First-principles data

A surface Mo atom (bonded to 10 Mo, and to I of the adsorbate; level with the adsorbate-free surface's top heavy atom; one of 3 alike) beside reacted EtI (split into C2H5 (on Mo) and I (on Mo)) on pristine molybdenum (110) substrate (surface concentration Γ = 0.89 nm⁻²) was studied in r2SCAN on r2SCAN+rVV10 geometries (remark: other products may be lower), where its Bader charge of Mo (ground state) equals 0.05 e and its Bader charge of Mo (with the core hole, counting its charge) equals -0.38 e.